Computed values

compound, system, functional, Wiberg bond index of the Zr–O bond to the leaving group, IAO partial charge of the central Zr [e], IAO charge on the leaving O [e]
fourth transition state in the aqueous cleavage of the Zr-O bond of Zr(OH)2F-OZr(OH)3 (a cluster model of ZrO2) by H2O2 (keeping its O-O bond), "3 further explicit waters, etchant at 1 mol/L, a path on which the metal first binds the new group; at this point: 2 H transfers", ωB97M-V/SMD//B3LYP-D4, 0.66, 1.81, -0.84